Simulation summary

At the rigid-ion Morse (force field) level, BaSrZrTiO6 in F-43m (remark: doubtful: the cell and its end members may not have kept one structure) shows an energy of mixing from Ba2ZrTiO6 and Sr2ZrTiO6 in the Fm-3m structure of 3.162 meV/atom.